First-principles data

PBE0+SOC run on monoclinic Ba3MoO6 (C2/m), biaxially strained by +2% in the (010) plane finished: computed band gap = 4.03 eV